First-principles data

We ran RPBE//r2SCAN+rVV10 on the etch step (*Ge)GeH3 + HCl(g) → *GeH + GeH3Cl(g) (HCl breaking the last Ge-Ge back bond) on Ge(111), with one H on each top Ge atom (1.25 nm² cell) (remark: r2SCAN+rVV10 missed its lab check on barriers) and found that its intrinsic activation barrier (referenced to the adsorbed reactants) is 1.73 eV, its transition-state energy minus the sum of the isolated reactant energies is 1.80 eV, its Ea,rev (from adsorbed products) is 1.91 eV and its max(E_later − E_earlier) over all pairs of states on the reaction pathway, desorption included is 1.80 eV.

We ran r2SCAN with half a core hole on the O atom (of those within 4 Å) whose 1s level changes most at an O vacancy (charge 0) in amorphous InGaZnO4 of low density (5.24 g/cm³) (remark: such values missed their lab check; a learned potential made the glass; some sites aren't minima in HSE06; some sites include a lasting rearrangement of the glass) and found that its normalized first moment of the O K-edge XAS (528 to 548 eV, 1 eV broadening, aligned to the measured ZnO peak), averaged across the 4 sites with bonds to 1 Ga and 2 Zn is 539.01 eV, its normalized first moment of the O K-edge XAS (528 to 548 eV, 1 eV broadening, aligned to the measured ZnO peak), averaged across the 3 sites with bonds to 1 Ga and 3 Zn is 539.07 eV, its normalized first moment of the O K-edge XAS (528 to 548 eV, 1 eV broadening, aligned to the measured ZnO peak), averaged across the 5 sites with bonds to 1 In and 2 Ga is 538.92 eV, its center of gravity of the O K-edge absorption from 528 to 548 eV (mean of the 8 sites coordinated to 1 In, 1 Ga and 1 Zn, with 1 eV broadening, energy scale calibrated to the measured ZnO peak) is 538.81 eV, its mean shift of the O K-edge absorption onset relative to the same atom in the defect-free structure (33 sites) is -0.32 eV and its O K-edge XANES onset shift vs. the same atom without the defect (min of 33 sites) is -0.86 eV.

When the etch step (*N)2(*NH)SiH + HF(g) + HF(g) → (*N)(*NH)SiHF + *NH + HF(g) (HF breaking the Si-N back bond (to *N), with a second HF as the proton's relay) on (0001) face of β-Si3N4 carrying 6.0 Si–H and 6.0 NH per nm² (1.50 nm² surface cell) is calculated with r2SCAN+rVV10, the outward dipole difference per cell, μ_final − μ_initial, between the surfaces after and before the step, with any gaseous product desorbed is -0.03 e Å.

We ran HSE06 ΔSCF on r2SCAN geometries on an O atom (neighbours In at 2.04 Å (which has 6 O), In at 2.05 Å (5 O), In at 2.11 Å (5 O)) in amorphous indium-zinc oxide (2:1 In:Zn) (defect-free quenched configuration #8) (remark: not checked against measurements; a learned potential made the glass) and found that its ΔBE(O 1s) relative to the O mean in the defect-free film is -0.34 eV.

We ran r2SCAN ΔSCF on r2SCAN+rVV10 geometries on a C atom (bonded to 2 O, and to O of the surface) of intact adsorbed CO2 on aminated (001)-oriented monoclinic HfO2 with surface densities of 3.8 nm⁻² for bridging NH2 and 3.8 nm⁻² for bridging OH (adsorbed at a surface density of 0.95 × 10¹⁴ per cm²) (remark: not checked against measurements; the surface is metastable, as it has a lower form; at best metastable, as a reacted form is lower) and found that its C 1s CLS in the initial-state approximation, relative to C bonded to 2 O in an isolated CO2 molecule is -1.37 eV.

When the H_i–V_Si center in 4H-SiC (k configuration on the Si sublattice, M(q = -2) = 1 μ_B, M(q = -3) = 0 μ_B) is calculated with DD-r2SCAN (remark: such values missed their lab check), the 0 K emission peak width (FWHM) for capture of a VBM hole by the -3 charge state is 0.39 eV.

We ran TASK on r2SCAN geometries on silicon-doped c-BN (F-43m) (Si on 1.56% of B sites, 1.3×10²¹ Si atoms per cm³) (non-SOC calculation, ordered array of neutral impurities, host at its undoped r2SCAN lattice constants) (remark: not checked against measurements) and found that its VBM shift upon doping, with host-core alignment is -0.048 eV, its unfolded spectral weight of the valence band maximum is 99 %, its Si contribution to the valence band maximum is 0.2 %, its CBM energy of the doped crystal relative to the pristine CBM, after alignment at the host cores is -0.191 eV, its Bloch character retained by the conduction band edge is 98 % and its Si contribution to the conduction band minimum is 5.7 %.

We ran rev-vdW-DF2//r2SCAN+rVV10 on the ligand transfer F* + PCl3 → Cl* + PFCl2, which hands Cl to a top Zn atom (originally bonded to 4 F and 1 O) on fluorinated wurtzite ZnO(10-10), with 11.9 F per nm² (1.34 nm² cell) (remark: r2SCAN+rVV10 missed its lab check on barriers; a higher saddle may lie on the way; the barrier may be largely the molecule's release from another site; the surface is metastable, as it has a lower form) and found that its ΔE‡ relative to the adsorbed state is 0.56 eV, its relative energy of the transition state, with the separated reactants as zero is 0.15 eV and its reverse activation barrier relative to the adsorbed products is 0.50 eV.

We ran rev-vdW-DF2 on the reaction iPr-dad* → CH3CH(CH3)NCHCNCH(CH3)CH3* + H* on Co/Si-terminated CoSi2(110) (iPr-dad: 1,4-diisopropyl-1,4-diazabutadiene) (remark: not checked against measurements) and found that its ΔE_rxn (species adsorbed separately) is -0.14 eV.

When the reaction NH3(g) → NH2* + H* (dissociative adsorption; NH2 goes to the Ga atom and H to the N atom) at two bonded surface atoms (bare Ga and bare N) on bare GaN (10-10) slab subjected to +1.5% in-plane strain (1.35 nm² surface cell) is calculated with r2SCAN+rVV10, the TS distance between the N and Ga atoms that become bonded is 1.98 angstrom, the TS distance between the H and N atoms that become bonded is 1.40 angstrom, the TS bond length of the N–H bond that is cleaved is 1.27 angstrom and the lower bound on ν‡ (imaginary mode, absolute value) is 1370 1/cm.

We ran PBEsol ΔSCF on HSE06 geometries on an N atom (bonded to 1 H at 1.02 Å and 2 Si at 1.77 to 1.79 Å; bonded to the added H; 0.4 Å into the Si from the interface) at interstitial H (charge +1; 0.4 Å into the amorphous Si3N4 from the interface) in a stack of Si3N4 on (001) silicon (remark: atoms' shifts narrowly missed their lab check; one small model of the interface; a bond of the stack has broken; includes this model's interface dipole) and found that its N 1s BE shift (reference: mean peak position inside the amorphous Si3N4, defect absent) is 0.62 eV, its ΔE_init(N 1s) relative to the mean binding energy inside defect-free a-Si3N4 is 0.95 eV and its core-hole screening part of the nitrogen 1s XPS peak shift from the mean position inside the defect-free amorphous Si3N4 layer is -0.33 eV.

When a lone Cl ad-atom on Pt(100) is calculated with RPBE (remark: the same calculation in r2SCAN+rVV10 missed its lab check on barriers), the hopping barrier along the easiest diffusion direction is 0.287 eV.

When Ge,Sn-codoped polar orthorhombic ZrO2 (Pca2₁) with 3.12% Ge and 3.12% Sn on the cation sites (σ = 0, one Zr30GeSnO64 SQS supercell, coherent polarization reversal with polar/spacer layer exchange) is calculated with r2SCAN+rVV10 (remark: not checked against measurements; the band's highest image may be no saddle), the barrier height for polarization switching is 24.9 meV per formula unit.

When an O atom (bonded to 3 Ga at 1.85 to 1.96 Å) in amorphous gallium-zinc oxide (5:1 Ga:Zn) (defect-free quenched configuration #4) is calculated with HSE06 on r2SCAN geometries (remark: such values missed their lab check; a learned potential made the glass), the ¹⁷O quadrupolar coupling constant C_Q is 5.35 MHz.

We ran r2SCAN+rVV10 on the WSi2(110)/wz-ZnO(0001)/WSi2(110) stack in short circuit (8-cation-plane film, tetragonal WSi2 coherently strained to the film, abrupt interfaces, single domain) (remark: not checked against measurements) and found that its bulk-averaged out-of-plane polar cation–anion offset Δz_bulk is 0.63 angstrom.

We ran DFT (r2SCAN) on Zn on Al's site next to a vacancy of Al in alpha-Al2O3 in R-3c (in its lowest form at each charge) (remark: the spin is unsure; the supercell may bias an open shell's anisotropy; not checked against measurements) and found that its lowest principal value of the force dipole tensor at defect charge q = -1, Fermi level at the top of the valence band (positive when it dilates the crystal) is 6.4 eV, its middle eigenvalue of the elastic dipole tensor, charge state -1, EF at the valence band maximum (positive for lattice expansion) is 14.4 eV and its largest principal elastic dipole component, q = -1, Fermi level referenced to and set at the VBM (positive sign for lattice dilation) is 15.8 eV.

We ran TASK on r2SCAN geometries on InAlP2 (P-4m2) with S on 1.56% of the P sites (3.4×10²⁰ cm⁻³) (ordered alloy, periodic array of neutral dopants, at the undoped r2SCAN lattice, no spin-orbit coupling) (remark: the same calculation in HSE06 missed its lab check; the band is ill-defined at some k-points; the sampled k-points may miss some valleys) and found that its EF relative to the VB edge is 2.586 eV, its conduction-electron optical mass m_opt is 0.506 m_e and its bare plasma frequency ωp is 0.962 eV.

We ran PBEsol at r2SCAN's lattice on the V_Al–Si_Al center in rhombohedral LaAlO3 (charge -2, C1 symmetry, local vibrational mode: the only one) (remark: its lab check passed, but had no case like this; may lie within the host's longitudinal optical band) and found that its ω_harm is 773 1/cm.

We ran transition-state theory on r2SCAN+rVV10 on the reaction Ge-Se + HBr → Ge-Br + H-Se of one molecule with one Ge-Se bond in amorphous GeSe2 network (attack at the Ge of one GeSe4 unit, 2.36 Å bond taken as typical, leaving Se shared by 2 Ge with a bridging angle of 102°) (remark: not checked against measurements; a learned potential made the glass; no tunnelling or back reaction) and found that its decadic logarithm of the kinetic prefactor in s⁻¹ with the zero-point vibrational term at 900 °C is 12.9.

When F at a subsurface interstitial site of Al-terminated RuAl(100) (least strongly bound atom of the F adlayer (9.8 nm⁻², 7 per cell), lowest-energy site at a depth of 2.15 to 4.3 Å, other adatoms remaining on the surface) is calculated with RPBE on rescaled rev-vdW-DF2 geometries (remark: the same calculation in rev-vdW-DF2 missed its lab check on pure metals), the energy difference ΔE with respect to F at the surface adsorption site is 5.11 eV.

When an O atom (bonded to 2 Ge at 1.69 to 1.88 Å with an angle of 122°; 1.9 Å from the defect's centre; 5.3 Å into the amorphous GeO2 from the interface) at a Ge dangling bond (backed by three O) (charge -1; 3.4 Å into the amorphous GeO2 from the interface) in a stack of GeO2 on Ge(001) is calculated with HSE06 ΔSCF (remark: atoms' shifts narrowly missed their lab check; one small model of the interface), the O 1s BE shift (reference: mean peak position inside the amorphous GeO2, defect absent) is -2.16 eV.

We ran HSE06 (partly with r2SCAN force constants) + T-matrix on Mo on B's site in cubic BAs in F-43m (charge -1) (remark: not checked against measurements; from a small supercell, whose images affect the defect strongly) and found that its lowest phonon scattering resonance frequency (sharp or broad) from phase-shift analysis is 3.1 THz.

We ran r2SCAN ΔSCF on HSE06 geometries on an Al atom (bonded to 5 O at 1.80 to 2.00 Å; bonded to the added O; 3.5 Å into the amorphous Al2O3 from the interface) at interstitial O (charge -2; 1.8 Å into the amorphous Al2O3 from the interface) in a stack of a-Al2O3/a-InGaZnO4 stack (remark: atoms' shifts narrowly missed their lab check; one small model of the interface; includes a wider rearrangement of the stack; atoms move off their sites; the frozen core made Al's shifts 12% off in test molecules) and found that its Al 2p BE shift (reference: mean peak position inside the amorphous Al2O3, defect absent) is -0.64 eV.

We ran hybrid DFT (HSE06) on F_O in zircon (ZrSiO4) (charge 0, spin 1/2, about Cs symmetry, nucleus: F with 1 Si at 1.65 Å and 1 Zr at 2.28 Å, part of the defect, 2.83 Å from the atom with the most spin) (remark: this charge is never the stable one; in a test radical the isotropic part was over 25% off the all-electron value) and found that its principal value of A(¹⁹F) with the smallest magnitude is 512 MHz, its intermediate-magnitude principal value of the ¹⁹F hyperfine tensor is 514 MHz, its principal value of A(¹⁹F) with the largest magnitude is 596 MHz and its core contribution to the ¹⁹F Fermi-contact hyperfine coupling is -6.71 MHz.